Simulation summary

- cubic Pu$_4$SeS$_3$ (space group Pm$\bar{3}$m, No. 221): PBEsol lattice constant a 5.579 Å, density 11.01 g/cm³, mean distance to the nearest neighbour 2.789 Å, shortest distance from Pu to its first shell of neighbours 2.789 Å, longest distance from Pu to its first shell of neighbours 2.789 Å
- Mg2Pb3S3Se2 (space group Imm2), -1% biaxial strain in the (001) plane: PBEsol mean electron effective mass 0.26 m_e